At the DFT (LDA) level, hexagonal Ta2N in P-31m shows a density of states N(E) averaged over approximately E_F ± 0.2 eV of 0.339 states/eV per atom.

According to hybrid DFT (HSE06), Ta2Nb2GeSi in P4mm has a density of states N(E) averaged over approximately E_F ± 0.2 eV of 0.358 states/eV per atom.